Computed values

| crystal | space group | theory | hole mass (harmonic mean over directions) [m_e] |
|---|---|---|---|
| orthorhombic Al3GaInP5 | Imm2 | r2SCAN | 0.321 |